First-principles data

[HSE06 on r2SCAN geometries] amorphous InGaZnO4 (a-InGaZnO4), O atom (bonded to 1 In and 2 Ga; 2.71 Å from the defect) at interstitial H (charge -1; as a hydroxyl; nearest metals Ga at 2.2 Å, Zn at 2.4 Å, Ga at 2.4 Å, In at 2.9 Å and Ga at 3.0 Å) (remark: such values missed their lab check; a learned potential made the glass; metals trap two of the electrons, and in HSE06 such forms are almost never as stable as charge +1; includes a lasting rearrangement of the glass): ¹⁷O quadrupole coupling constant (C_Q) = 4.49 MHz
[r2SCAN+rVV10//rev-vdW-DF2] reaction Mo(PF3)6(g) + 2 SiH3CH3(g) → MoSi2(s) + 6 PF3(g) + 2 H2(g) + 2 CH4(g) (remark: this method missed its lab check, putting depositions too far uphill): electronic reaction energy ΔEr = 2.01 eV, thermodynamic driving force as ΔG of reaction at 200 °C, each gas at 1 bar = -3.19 eV, thermodynamic driving force as ΔG of reaction at 300 °C, each gas at 1 bar = -4.18 eV, thermodynamic driving force as ΔG of reaction at 400 °C, each gas at 1 bar = -5.16 eV
[harmonic transition-state theory on rev-vdW-DF2] RhCl(PF3)2* + H* -> Rh(PF3)2* + HCl* on Rh (111) (remark: this method missed its lab check on barriers; probably too high; only an estimate, as no saddle converged): log10 of the forward rate constant in s⁻¹ at 200 °C, per site at unit coverages = -0.5, log10 of the forward rate constant in s⁻¹ at 300 °C, per site at unit coverages = 2.4, log10 of the forward rate constant in s⁻¹ at 400 °C, per site at unit coverages = 4.4, 300 °C reverse rate constant per site at unit coverages, log10(k/s⁻¹) = 13.0
[LC-ωPBE-D3(BJ)/SMD//B3LYP-D4] the aqueous reaction Br2 + GaCl2(NH2)(H2O) → NH2Br + GaBrCl2(H2O), undissociated molecules at 1 mol/L in pure water, no explicit solvent (remark: checked against only a few measurements): free-energy change ΔG from reactants to products at 25 °C = 36.6 kJ mol⁻¹
[ωB97M-V//ωB97X-D3(BJ)] the gas-phase dissociation Ru(EtCp)(CO)⁻ → Ru(CO)⁻ + EtCp (remark: not checked against measurements): energy change on dissociation at 0 K = 3.73 eV
[HSE06 on r2SCAN geometries] indium zinc oxide (amorphous, 2 In per 1 Zn), O atom (bonded to 4 In; 3.80 Å from the defect) at interstitial H (charge -1; as a hydroxyl; nearest metals In at 2.5 Å, In at 2.8 Å, In at 2.8 Å, In at 3.1 Å and In at 3.4 Å) (remark: such values missed their lab check; a learned potential made the glass; metals trap two of the electrons, and in HSE06 such forms are almost never as stable as charge +1; includes a lasting rearrangement of the glass): ¹⁷O quadrupole coupling constant (C_Q) = 2.05 MHz
[transition-state theory on optB88-vdW//r2SCAN+rVV10] 0.50 ML O/W(110) in the (2×1) phase (3-fold hollow sites), reaction aniline → C6H6N* + H* (by C-H scission, on the surface's metal atoms), 1.13 nm² slab cell, gas phase at 10 Pa (remark: r2SCAN+rVV10 missed its lab check on sticking probabilities; assumes that the H is carried off): log10(r_net / s⁻¹) per site at 150 °C, competing reactions neglected = 0.5, log10(r_net / s⁻¹) per site at 250 °C, competing reactions neglected = 0.6, log10(r_net / s⁻¹) per site at 350 °C, competing reactions neglected = 0.4, log10(r_net / s⁻¹) per site at 450 °C, competing reactions neglected = 0.2
[PBEsol on r2SCAN geometries] hexagonal AlN [No. 186], B_Al at the (11-20) prismatic stacking fault, R = 1/2[1-101], q = 0 (remark: not checked against measurements): ΔE_seg (site adjacent to the fault plane, nearest position, negative = segregation favored) = -0.048 eV, E_seg at the most stable site near the fault, negative for binding = -0.256 eV
[B2GP-PLYP-D3(BJ)//ωB97X-D3(BJ)] the gas-phase ion-pair formation e⁻ + AsHBr → AsH⁺ + Br⁻ + e⁻ (remark: not checked against measurements): thermochemical threshold Eth(0 K) = 8.82 eV
[B3LYP-D4/C-PCM] fourth transition state in the aqueous cleavage of the Si-N bond of Si(NH2)3-N(CH3)SiH3 (a cluster model of SiCN) by acid hydrolysis with H3O⁺, 3 further explicit waters, etchant at 1 mol/L, associative path; at this point: Si-O forms and 2 H transfers: interatomic distance r(Si-N) for the bond to the departing group = 1.776 angstrom, imag. freq. (abs. value) = 1023 cm^-1, length of the forming Si–O bond = 2.045 angstrom, ∠(incoming group···central atom–leaving group) = 175 degrees
[LAK on r2SCAN geometries] SiGe (F-43m) with Bi on 0.926% of the Si sites (2.2×10²⁰ cm⁻³), ordered alloy, periodic array of neutral dopants, at the undoped r2SCAN lattice, no spin-orbit coupling (remark: the same calculation in HSE06 missed its lab check): calculated host band gap change from the same number of free electrons alone (jellium countercharge, no dopant atoms) = -0.001 eV, electron effective mass from the plasma frequency (undoped host in jellium, same n) = 0.319 m₀, unscreened free-carrier plasma energy of the undoped crystal with as many electrons and a uniform neutralising background = 0.968 eV
[ωB97X-D3(BJ)] gaseous SnF4(AsH3)⁺, doublet, in loosely held pieces, cation of: (arsine)tetrafluorotin: smallest Sn–F separation = 1.865 angstrom, Sn–As distance = 4.410 angstrom
[rev-vdW-DF2] SiH2OCH(CH3)2 on the Si-terminated C49-TiSi2(021) surface (a < c < b) (remark: this method missed its lab check): formation energy ΔEf with respect to gaseous CH4, H2O, SiH4 and H2 = 0.28 eV
[rev-vdW-DF2] splitting of CH2CO* into co-products CH2* and CO* on the (111) face of iridium (remark: not checked against measurements): ΔE_rxn (species adsorbed separately) = -0.80 eV
[HSE06 on r2SCAN geometries] indium zinc oxide (amorphous, 1 In per 5 Zn), Zn atom (bonded to 4 O; 2.20 Å from the defect) at an O vacancy holding one H (charge +1; as H on metal; the missing O was bonded to 1 In and 4 Zn; nearest metals Zn at 1.8 Å, Zn at 2.2 Å, In at 2.2 Å, Zn at 2.6 Å and Zn at 2.7 Å) (remark: such values missed their lab check; a learned potential made the glass): C_Q (e²qQ/h) of ⁶⁷Zn = 19.0 MHz
[r2SCAN-D4//ωB97X-D3(BJ)] gas-phase protolysis Ir(MeCp)(chd) + HCl → Ir(chd)Cl + MeCpH, MeCpH: 1-methylcyclopentadiene, chd: 1,3-cyclohexadiene (remark: the same calculation in ωB97M-V missed its lab check on activation energies): ΔH‡(298 K) relative to separated reactants on the singlet surface = 91.8 kJ mol⁻¹